First-principles data

formula; expt.; functional; mass per unit volume [g/cm^3]; decomposition energy (negative if stable) [meV/atom]; cohesive energy per atom [eV atom⁻¹]; Fermi-level density of states [per eV per atom]
InSb (indium antimonide); density = 5.775 g/cm³ (cubic, 300 K), cohesive energy = 2.8 eV per atom (zincblende); DFT (r2SCAN); 5.58; -233; 2.72; 0.00